DFT results

According to rev-vdW-DF2, YLuCl2Br4 (C2) (-0.75% biaxial strain in the (001) plane) has a strain energy per atom of 0.599 meV per atom and a direction-averaged in-plane stress σ_ip (positive for tension) of -0.312 GPa.